Calculations on the neutral point defect Al<sub>Ga</sub> in Al<sub>3</sub>Co<sub>3</sub>Ga [R-3m] (periodic cell with 28 atoms) with DFT-HSE06 yield a density of states within about 0.4 eV of the Fermi level of 0.262 states/eV per atom, a spin polarisation near the Fermi level of 24.82 %, a net spin moment of the cell of 5.077 μB and a largest spin moment on one atom of 0.589 μB. Calculations on Ga substituting for Si in Sc3Zn4Si2 [P31m] (1 in 6) with optB88-vdW yield a density of states within about 0.4 eV of the Fermi level of 0.345 states/eV per atom. Calculations on a neutral Hf vacancy (12-fold site) in Hf3Ni4Si4 [Immm] (33-atom cell) with DFT-r2SCAN yield a density of states within about 0.4 eV of the Fermi level of 0.463 states/eV per atom. With DFT-r2SCAN, we obtain for the point defect Hg<sub>Al</sub> in AlCo<sub>4</sub>Ti<sub>3</sub> [P4/mmm] (1-in-4 replacement) a density of states within about 0.4 eV of the Fermi level of 0.400 states/eV per atom, a spin polarisation near the Fermi level of 74.03 % and a largest spin moment on one atom of 1.192 μB. Calculations on the neutral point defect Va<sub>Zn</sub> (4-fold site) in AlPd<sub>4</sub>Sr<sub>2</sub>Zn<sub>3</sub> [P-4m2] (periodic cell with 30 atoms) with MGGAC yield a density of states within about 0.4 eV of the Fermi level of 0.364 states/eV per atom. With HSE12s, we obtain for the neutral point defect C<sub>B</sub> in B<sub>2</sub>CCaPt<sub>2</sub> [I4/mmm] (periodic cell with 30 atoms) a density of states within about 0.4 eV of the Fermi level of 0.142 states/eV per atom. With HSE06+D3(BJ), we obtain for Lu substituting for Ti in 1T-TiSe2 [P-3m1] (11.1% Lu) a density of states within about 0.4 eV of the Fermi level of 0.142 states/eV per atom. With r2SCAN+SOC, we obtain for the point defect Y<sub>Ba</sub> in AgAuBaMg<sub>2</sub> [I4mm] (1-in-5 replacement) a density of states within about 0.4 eV of the Fermi level of 0.508 states/eV per atom. Calculations on the neutral point defect Va<sub>Rh</sub> (next to 4 Mo and 8 Rh) in MoRh<sub>2</sub> [Cmcm] (periodic cell with 36 atoms) with DFT-PBEsol yield a density of states within about 0.4 eV of the Fermi level of 0.807 states/eV per atom. With DFT-HSE06, we obtain for Fe substituting for Co in CoPtGeSi [Pmc21] (1 in 8) a density of states within about 0.4 eV of the Fermi level of 0.138 states/eV per atom. Calculations on As substituting for Si in Au2Si [Fm-3m] (1 in 16) with OFR2 yield a density of states within about 0.4 eV of the Fermi level of 0.380 states/eV per atom. With DFT-HSE06, we obtain for the point defect As<sub>Bi</sub> in Bi<sub>4</sub>Sc<sub>5</sub>Sn [I4/m] (1-in-12 replacement) a density of states within about 0.4 eV of the Fermi level of 0.240 states/eV per atom. With DFT-HSE06, we obtain for C<sub>2</sub>SiTa [Cm] a density of states within about 0.4 eV of the Fermi level of 0.250 states/eV per atom. Calculations on SSe<sub>5</sub>Sn<sub>2</sub>Ta [Cm] with rev-vdW-DF2 yield a density of states within about 0.4 eV of the Fermi level of 0.236 states/eV per atom. Calculations on the point defect Mn<sub>Co</sub> in AgCo [R-3m] (1-in-16 replacement) with DFT-HSE06 (remark: doubtful: the cells may be in different spin or electronic states, so their differences needn't come from the stated change) yield a density of states within about 0.4 eV of the Fermi level of 0.307 states/eV per atom, a spin polarisation near the Fermi level of -24.99 % and a net spin moment of the cell of 35.98 μB. Calculations on CMo<sub>4</sub>P [I422] with optB88-vdW yield a density of states within about 0.4 eV of the Fermi level of 0.696 states/eV per atom. Calculations on vanadium replacing Ti in In<sub>3</sub>Ti<sub>2</sub> [P4/m] (1-in-12 replacement) with DFT-r2SCAN yield a density of states within about 0.4 eV of the Fermi level of 0.600 states/eV per atom, a spin polarisation near the Fermi level of 3.18 %, a net spin moment of the cell of 0.337 μB and a largest spin moment on one atom of 2.232 μB. Calculations on the point defect Na<sub>Sr</sub> (next to 12 Al and 4 Sr) in ordered Sr<sub>0.75</sub>Ca<sub>0.25</sub>Al<sub>2</sub> [P3m1] (1-in-9 replacement) with DFT-PBEsol yield a density of states within about 0.4 eV of the Fermi level of 0.482 states/eV per atom. With HISS, we obtain for inverse perovskite AlCCe<sub>3</sub> a density of states within about 0.4 eV of the Fermi level of 0.450 states/eV per atom, a spin polarisation near the Fermi level of 1.07 % and a largest spin moment on one atom of 0.934 μB. Calculations on GeTaTi [P-62m] with DFT (LDA) yield a density of states within about 0.4 eV of the Fermi level of 0.772 states/eV per atom. Calculations on Ga substituting for Sn in Ta2Fe3Sn [P63/mmc] (1 in 6) with r2SCAN+rVV10 yield a density of states within about 0.4 eV of the Fermi level of 0.746 states/eV per atom, a spin polarisation near the Fermi level of 44.12 %, a net spin moment of the cell of 36.98 μB and a largest spin moment on one atom of 2.340 μB. With DFT-PBEsol, we obtain for Al<sub>3</sub>Co<sub>2</sub>GaHf<sub>2</sub>Ir<sub>4</sub>Ti<sub>4</sub> [Fmm2] a density of states within about 0.4 eV of the Fermi level of 0.749 states/eV per atom and an energy of mixing from Ti2HfIr2CoAl2 and Ti2HfIr2CoGa2 in the P-4m2 structure of 2.009 meV/atom. With SOGGA, we obtain for Co<sub>2</sub>Fe<sub>2</sub>Mo [P-1] a density of states within about 0.4 eV of the Fermi level of 1.150 states/eV per atom, a spin polarisation near the Fermi level of -42.59 % and a largest spin moment on one atom of 2.398 μB. With DFT-PBEsol, we obtain for the neutral point defect Ni<sub>Cu</sub> in Al<sub>2</sub>CuNiRu<sub>2</sub> [P4mm] (periodic cell with 24 atoms) a density of states within about 0.4 eV of the Fermi level of 0.943 states/eV per atom.